bare hexagonal La<sub>2</sub>O<sub>3</sub>(0001) surface, surface O atom (bonded to 4 La; 1.1 Å below the adsorbate-free surface's top heavy atom) beside reacted acetic acid (split into C2H3O2 (on La) and H (on O)), coverage 0.83 × 10¹⁴ cm⁻² by r2SCAN ΔSCF on r2SCAN+rVV10 geometries (remark: its lab check passed, but had no case like this; the substrate's O line converged slowly; other products may be lower; a little less sure, as it converged slowly) → O 1s binding energy shift relative to the substrate peak -0.21 eV, screening component of the substrate-referenced oxygen 1s binding-energy shift 0.15 eV
amorphous Si<sub>3</sub>N<sub>4</sub> (NH<sub>2</sub>: 4.3 nm⁻², NH: 4.3 nm⁻²), O atom (in C2F3O2; bonded to C) of reacted CF3COOH (split into C2F3O2 (on Si) and H (on N)), coverage 0.86 × 10¹⁴ cm⁻² by PBEsol ΔSCF on r2SCAN+rVV10 geometries (remark: not checked against measurements; one small patch, and a learned potential made the glass; the surface is metastable, as it has a lower form; other products may be lower; less sure, as electrons probably drifted into a level that the hole pulls down) → O 1s CLS vs. C-bonded O in gas-phase CF<sub>3</sub>COOH -2.43 eV
amorphous InGaZnO4 of low density (5.24 g/cm³), O atom (neighbours Ga at 1.81 Å (which has 4 O), Zn at 1.93 Å (5 O), In at 2.20 Å (4 O); 2.78 Å from the defect) at interstitial H (charge -1; as H on metal; nearest metals In at 1.8 Å, In at 2.8 Å, Ga at 3.0 Å, Zn at 3.2 Å and In at 3.3 Å) by r2SCAN ΔSCF (remark: not checked against measurements; a learned potential made the glass; usually not the lowest form at this charge; includes a lasting rearrangement of the glass; without the cell's charged background, about 0.2 eV higher per unit of positive charge) → O 1s BE shift vs. mean O BE of the defect-free film -0.47 eV
amorphous In-Ga oxide (In:Ga = 3:1), O atom (of a hydroxyl; neighbours In at 2.20 Å (which has 6 O), In at 2.27 Å (6 O), In at 2.37 Å (5 O); H at 0.977 Å; 0.98 Å from the defect) at interstitial H (charge +1; as a hydroxyl; nearest metals In at 2.5 Å, In at 2.7 Å, In at 2.7 Å, In at 2.9 Å and In at 3.2 Å) by HSE06 ΔSCF on r2SCAN geometries (remark: a learned potential made the glass; without the cell's charged background, about 0.2 eV higher per unit of positive charge) → O 1s BE shift vs. mean O BE of the defect-free film 1.74 eV
amorphous indium-zinc oxide (1:3 In:Zn), O atom (neighbours Zn at 1.97 Å (which has 3 O), In at 2.10 Å (5 O), In at 2.21 Å (6 O), Zn at 2.23 Å (4 O); 2.64 Å from the defect) at an O vacancy holding one H (charge +1; as H on metal; the missing O was bonded to 4 Zn; nearest metals Zn at 1.7 Å, Zn at 2.0 Å, Zn at 2.4 Å, Zn at 2.6 Å and Zn at 3.4 Å) by r2SCAN ΔSCF (remark: not checked against measurements; a learned potential made the glass; includes a lasting rearrangement of the glass; without the cell's charged background, about 0.2 eV higher per unit of positive charge) → O 1s BE shift vs. mean O BE of the defect-free film 0.13 eV
Al<sub>2</sub>O<sub>3</sub> on (0001)-oriented Al<sub>0.25</sub>Ga<sub>0.75</sub>N, O atom (bonded to 1 Al at 1.87 Å and 2 Ga at 1.96 to 2.01 Å; 0.1 Å from the defect's centre; 1.5 Å into the Al0.25Ga0.75N from the interface at the Ga face (0001) of Al0.25Ga0.75N) at an N vacancy (charge +1; 1.5 Å into the Al0.25Ga0.75N from the interface at the Ga face (0001) of Al0.25Ga0.75N) in a stack by HSE06 ΔSCF (remark: atoms' shifts narrowly missed their lab check; one small model of the interface; the glass has partly ordered; includes a wider rearrangement of the stack; atoms move off their sites; includes this model's interface dipole) → core-level shift (CLS) of O 1s from its mean binding energy inside the pristine (defect-free) amorphous Al<sub>2</sub>O<sub>3</sub> 0.59 eV
In-Ga-Zn oxide (amorphous, 1:3:2 metal atomic ratio), O atom (neighbours Ga at 1.85 Å (which has 4 O), Zn at 1.90 Å (4 O), Zn at 1.92 Å (4 O), In at 2.63 Å (4 O); 3.37 Å from the defect) at an O vacancy holding one H (charge -1; as H on metal; the missing O was bonded to 2 In and 1 Ga; nearest metals In at 1.4 Å, In at 1.8 Å, Ga at 2.3 Å, Zn at 3.4 Å and Zn at 3.4 Å) by r2SCAN ΔSCF (remark: not checked against measurements; a learned potential made the glass; metals trap two of the electrons, and in HSE06 such forms are almost never as stable as charge +1; without the cell's charged background, about 0.2 eV higher per unit of positive charge) → O 1s BE shift vs. mean O BE of the defect-free film -0.08 eV
Al2O3 on GaN(0001), O atom (bonded to 3 Al at 1.79 to 2.17 Å; 5.1 Å from the defect's centre; 4.7 Å into the amorphous Al2O3 from the interface at the N face (000-1) of GaN) at an O vacancy (charge 0; 4.8 Å into the amorphous Al2O3 from the interface at the Ga face (0001) of GaN) in a stack by PBEsol ΔSCF on HSE06 geometries (remark: atoms' shifts narrowly missed their lab check; one small model of the interface; the glass has partly ordered) → core-level shift (CLS) of O 1s from its mean binding energy inside the pristine (defect-free) amorphous Al<sub>2</sub>O<sub>3</sub> -0.86 eV, initial-state component of the O 1s binding-energy shift, referenced to the average peak position inside the pristine a-Al<sub>2</sub>O<sub>3</sub> -0.53 eV, ΔBE(O 1s), final-state component, w.r.t. avg. BE inside defect-free a-Al<sub>2</sub>O<sub>3</sub> -0.33 eV
a-Al<sub>2</sub>O<sub>3</sub> on bixbyite-type In<sub>2</sub>O<sub>3</sub>(001), O atom (bonded to 4 In at 2.11 to 2.26 Å; 2.4 Å into the bixbyite In2O3 from the interface) in a stack by r2SCAN ΔSCF on HSE06 geometries (remark: atoms' shifts narrowly missed their lab check; one small model of the interface) → core-level O 1s binding-energy shift (relative to the mean line inside the bixbyite In2O3) 0.03 eV
alpha-aluminum(III) oxide (R-3c), interstitial C atom (C<sub>i</sub>), charge +2, atom: O with 1 C at 1.51 Å and 3 Al at 1.96 to 2.05 Å, 1.5 Å from the defect by PBEsol ΔSCF on r2SCAN geometries (remark: such values missed their lab check; metastable, as the same atoms form a lower defect) → ΔBE(O 1s) vs. defect-free bulk 2.53 eV
monoclinic-phase (001) HfO<sub>2</sub> on top of a-SiO<sub>2</sub>, O atom (bonded to 1 Si at 1.61 Å and 2 Hf at 2.20 to 2.34 Å; 4.7 Å from the defect's centre; 0.2 Å into the monoclinic HfO2 from the interface) at an O vacancy with 2 La in place of 2 Hf beside it (charge -2; 1.0 Å into the monoclinic HfO2 from the interface) in a stack by HSE06 ΔSCF (remark: atoms' shifts narrowly missed their lab check; one small model of the interface; includes a wider rearrangement of the stack) → ΔE<sub>B</sub>(O 1s) relative to the average inside defect-free monoclinic HfO<sub>2</sub> 0.08 eV
amorphous In-Ga-Zn oxide (In:Ga:Zn = 4:2:3), O atom (neighbours Ga at 1.92 Å (which has 4 O), Zn at 1.94 Å (4 O), Ga at 1.98 Å (5 O), In at 2.63 Å (5 O); 3.35 Å from the defect) at an O vacancy (charge 0; the missing O was bonded to 2 In and 1 Ga; nearest metals Ga at 1.4 Å, In at 1.8 Å, In at 2.3 Å, Zn at 2.7 Å and Zn at 3.4 Å) by LAK ΔSCF on r2SCAN geometries (remark: not checked against measurements; a learned potential made the glass) → O 1s BE shift vs. mean O BE of the defect-free film -0.13 eV